| crystal | symmetry | functional | result |
|---|---|---|---|
| HfBi | P213 | r2SCAN meta-GGA | Hf 5d orbital occupancy per atom 3.2; band center ε_5d − EF of occupied Hf states -2.14 eV; Bi 6s orbital occupancy per atom 1.6; band center ε_6s − EF of occupied Bi states -11.65 eV; Bi 6p orbital occupancy per atom 3.4; band center ε_6p − EF of occupied Bi states -3.49 eV |
| Ge2LaNi2 | P4/nmm, no. 129 | r2SCAN meta-GGA | La 5d orbital occupancy per atom 2.3; band center ε_5d − EF of occupied La states -2.83 eV; La 4f orbital occupancy per atom 0.2; band center ε_4f − EF of occupied La states -1.87 eV; Ni 3d orbital occupancy per atom 8.9; band center ε_3d − EF of occupied Ni states -1.97 eV |
| Ag4InLa | F-43m, no. 216 | r2SCAN meta-GGA | In 5s orbital occupancy per atom 1.3; In 5s-band center vs. VBM (occupied states) -5.39 eV; In 5p orbital occupancy per atom 2.6; In 5p-band center vs. VBM (occupied states) -1.96 eV |
| GaLa2Pt9 | Cmmm, no. 65 | r2SCAN meta-GGA | Ga 4s orbital occupancy per atom 1.2; band center ε_4s − EF of occupied Ga states -7.44 eV; Ga 4p orbital occupancy per atom 2.2; band center ε_4p − EF of occupied Ga states -4.16 eV |
| FeHf2Ti | Imm2, no. 44 | r2SCAN meta-GGA | Hf 5d orbital occupancy per atom 3.1; band center ε_5d − EF of occupied Hf states -2.03 eV; Ti 3d orbital occupancy per atom 2.9; band center ε_3d − EF of occupied Ti states -1.65 eV; Fe 3d orbital occupancy per atom 6.9; band center ε_3d − EF of occupied Fe states -1.92 eV |
| RbAgBiF5 | C2/c | r2SCAN meta-GGA | Rb 4p orbital occupancy per atom 6.0; Rb 4p-band center vs. VBM (occupied states) -9.20 eV; Ag 4d orbital occupancy per atom 9.9; Ag 4d-band center vs. VBM (occupied states) -1.04 eV; Bi 6s orbital occupancy per atom 1.9; Bi 6s-band center vs. VBM (occupied states) -8.13 eV |
| S3ScSr2 | P-3m1, no. 164 | r2SCAN meta-GGA | Sc 3d orbital occupancy per atom 1.8; S 3p orbital occupancy per atom 5.2; band center ε_3p − EF of occupied S states -4.48 eV |
| Ca2Pt4SnSb3 | P-4m2 | r2SCAN meta-GGA | Sb 5s orbital occupancy per atom 1.7; band center ε_5s − EF of occupied Sb states -10.23 eV; Sb 5p orbital occupancy per atom 3.6; band center ε_5p − EF of occupied Sb states -4.10 eV |
| Mg3Sb | I4/mmm, no. 139 | r2SCAN meta-GGA | Sb 5s orbital occupancy per atom 1.9; band center ε_5s − EF of occupied Sb states -9.74 eV; Sb 5p orbital occupancy per atom 4.7; band center ε_5p − EF of occupied Sb states -3.28 eV |
| palladium silicide (Pd2Si) | P-62m, no. 189 | r2SCAN meta-GGA | Pd 4d orbital occupancy per atom 9.3; band center ε_4d − EF of occupied Pd states -3.67 eV; Si 3p orbital occupancy per atom 2.7; band center ε_3p − EF of occupied Si states -4.41 eV |
| Fe3MgRh4 | Pmmm, no. 47 | r2SCAN meta-GGA | Fe 3d orbital occupancy per atom 6.4; band center ε_3d − EF of occupied Fe states -4.07 eV; Rh 4d orbital occupancy per atom 8.5; band center ε_4d − EF of occupied Rh states -2.97 eV |
| BaCa2Si6 | Immm, no. 71 | r2SCAN meta-GGA | Ba 5p orbital occupancy per atom 6.0; band center ε_5p − EF of occupied Ba states -14.33 eV; Si 3p orbital occupancy per atom 3.3; band center ε_3p − EF of occupied Si states -3.50 eV |
| θ-CuGa2 | - | r2SCAN meta-GGA | Cu 3d orbital occupancy per atom 9.7; band center ε_3d − EF of occupied Cu states -3.91 eV; Ga 4s orbital occupancy per atom 1.1; band center ε_4s − EF of occupied Ga states -6.67 eV; Ga 4p orbital occupancy per atom 2.2; band center ε_4p − EF of occupied Ga states -4.06 eV |
| Bi2GeO5 | Cm, no. 8 | r2SCAN meta-GGA | Bi 6s orbital occupancy per atom 1.7; Bi 6s-band center vs. VBM (occupied states) -8.23 eV; Bi 6p orbital occupancy per atom 1.4; Bi 6p-band center vs. VBM (occupied states) -3.24 eV; Ge 4s orbital occupancy per atom 0.6; Ge 4s-band center vs. VBM (occupied states) -6.86 eV |
| AgCl5CuK2 | Cmc21, no. 36 | r²SCAN+U+rVV10 | K 3p orbital occupancy per atom 6.0; band center ε_3p − EF of occupied K states -11.91 eV; Ag 4d orbital occupancy per atom 9.8; band center ε_4d − EF of occupied Ag states -2.21 eV; Cu 3d orbital occupancy per atom 9.5; band center ε_3d − EF of occupied Cu states -2.95 eV |
| Co3La4NiO12 | P-1, no. 2 | r²SCAN+U | Co 3d orbital occupancy per atom 6.9; Co 3d-band center vs. VBM (occupied states) -3.88 eV; O 2p orbital occupancy per atom 4.9; O 2p-band center vs. VBM (occupied states) -2.81 eV |
| CuGa12Y3 | P4/mmm, no. 123 | r2SCAN meta-GGA | Ga 4p orbital occupancy per atom 2.0; band center ε_4p − EF of occupied Ga states -3.59 eV |
| Ba3CuIn2 | C2/c, no. 15 | r2SCAN meta-GGA | In 5p orbital occupancy per atom 3.1; band center ε_5p − EF of occupied In states -1.33 eV |
| Ag2Au5Pt4 | P-1, no. 2 | r2SCAN meta-GGA | Pt 5d orbital occupancy per atom 9.1; band center ε_5d − EF of occupied Pt states -2.69 eV; Ag 4d orbital occupancy per atom 9.8; band center ε_4d − EF of occupied Ag states -4.40 eV; Au 5d orbital occupancy per atom 9.7; band center ε_5d − EF of occupied Au states -4.22 eV |
| C17H16N4S | P-1, no. 2 | r²SCAN+rVV10 | C 2p orbital occupancy per atom 2.7; C 2p-band center vs. VBM (occupied states) -5.09 eV; H 1s orbital occupancy per atom 0.7; H 1s-band center vs. VBM (occupied states) -5.91 eV; N 2p orbital occupancy per atom 3.4; N 2p-band center vs. VBM (occupied states) -4.92 eV |
| Au2Mg8Ru | Immm, no. 71 | r2SCAN meta-GGA | Ru 4d orbital occupancy per atom 8.2; band center ε_4d − EF of occupied Ru states -1.50 eV; Au 5d orbital occupancy per atom 9.8; band center ε_5d − EF of occupied Au states -5.27 eV |
| La2Au4InGa3 | P-4m2 | r2SCAN meta-GGA | Ga 4p orbital occupancy per atom 2.4; band center ε_4p − EF of occupied Ga states -2.95 eV |
| Sb2Sn2Te5 | P-3m1, no. 164 | r²SCAN+rVV10 | Sn 5s orbital occupancy per atom 1.9; Sn 5s-band center vs. VBM (occupied states) -6.41 eV; Sn 5p orbital occupancy per atom 2.0; Sb 5s orbital occupancy per atom 1.9; Sb 5s-band center vs. VBM (occupied states) -9.29 eV; Sb 5p orbital occupancy per atom 2.8 |
| AsHRb4 | C2/c, no. 15 | r²SCAN+rVV10 | Rb 4p orbital occupancy per atom 6.0; Rb 4p-band center vs. VBM (occupied states) -12.32 eV; As 4s orbital occupancy per atom 1.8; As 4s-band center vs. VBM (occupied states) -8.46 eV; As 4p orbital occupancy per atom 4.7; As 4p-band center vs. VBM (occupied states) -0.35 eV |